- MnS₅Zn₄ (Cm): HSE06 calculated least direct gap 3.34 eV